Computed values

Q: What does GGA-PBEsol give for EuHCl (P4/nmm) (-0.5% uniaxial strain along [110])?
A: The net spin moment is 2.3 μB/atom.

Task: estimate the r2SCAN+SOC result for Ba2UMnS6 (#225).
Answer: net spin moment 0.5 μB/atom

Task: estimate the HSE result for CrMoPt6 (#187).
Answer: net spin moment 0.5 μB/atom

Task: estimate the rev-vdW-DF2 result for MoVS2Se2 (P-6m2).
Answer: net spin moment 0.1 μB/atom

Task: estimate the GGA-PBEsol result for MgCoO2 (#123) (remark: not the ground state).
Answer: net spin moment 0.6 μB/atom

Task: estimate the GGA-PBEsol result for NiRhPdGa (F-43m) (+1% biaxial strain in the (001) plane).
Answer: net spin moment 0.2 μB/atom

Task: estimate the r²SCAN result for weberite-type Gd3NbO7 (#20) (10 GPa).
Answer: net spin moment 1.9 μB/atom

Task: estimate the GGA-PBEsol result for Mn3Fe2Co3 (#25) (remark: doubtful).
Answer: net spin moment 0.0 μB/atom